DFT results

compound & symmetry & functional & magnetic moment [μB/atom] \\
\hline
Tl3CrO4 & Imm2 & r2SCAN+U & 0.1 \\